According to PBEsol ΔSCF on r²SCAN+rVV10 geometries, a Br atom (bonded to Ti of the surface) of reacted HBr (split into Br (on Ti) and H (on Si and Ti)) on clean C54-TiSi2(001) slab (surface coverage 0.64 nm⁻²) (remark: not checked against measurements; the thin slab distorts; the surface is metastable, as it has a lower form; other products may be lower) has a core-level Br 3d5/2 binding-energy shift (relative to Br bonded to H in gaseous HBr, after adding the adsorbate-free surface's work function) of -4.95 eV.
According to PBEsol ΔSCF on r²SCAN+rVV10 geometries, a Br atom (in Br3Si; bonded to Si; one of 3 alike) of reacted SiBr4 (split into Br3Si (on Si) and Br (on Si)) on adsorbate-free Si(100) with buckled Si-Si dimers in a p(2×2) arrangement (surface coverage 0.85 nm⁻²) (remark: not checked against measurements; other products may be lower) has a core-level Br 3d5/2 binding-energy shift (relative to Br bonded to Si in gaseous SiBr4) of -1.73 eV.
According to RPBE ΔSCF on r²SCAN+rVV10 geometries, a Br atom (bonded to Zr, and to Cu of the surface; one of 2 alike) of intact adsorbed ZrBr4 on bare Cu(111) slab (surface coverage 1.14 nm⁻²) (remark: not checked against measurements) has a core-level Br 3d5/2 binding-energy shift (relative to Br bonded to Zr in gaseous ZrBr4, after adding the adsorbate-free surface's work function) of -2.38 eV.
At the r²SCAN ΔSCF on r²SCAN+rVV10 geometries level, a Br atom (bonded to Hf, and to Hf of the surface) of intact adsorbed HfBr4 on OH-terminated amorphous HfO2 (6.7 OH nm⁻²) (surface coverage 0.84 nm⁻²) (remark: not checked against measurements; one small patch, and a learned potential made the glass) shows a core-level Br 3d5/2 binding-energy shift (relative to Br bonded to Hf in gaseous HfBr4) of -2.87 eV, an initial-state part of the Br 3d5/2 shift (relative to Br bonded to Hf in gaseous HfBr4) of -1.76 eV and a final-state (screening) part of the Br 3d5/2 shift (relative to Br bonded to Hf in gaseous HfBr4) of -1.11 eV.